DFT results

MACE-MPA-0 (machine-learned potential) run on Lu2Mn3NiGe4 [C222] (remark: without LO-TO splitting) finished: top optical phonon = 255 cm-1
r2SCAN run on Cd2Mg3ZnO6 [P1] finished: shear modulus (Hill average) = 36.19 GPa, Young's modulus (Hill average) = 98.78 GPa, Poisson's ratio (Hill average) = 0.365, longitudinal speed of sound in a polycrystal = 5.923 km/s, transverse speed of sound in a polycrystal = 2.734 km/s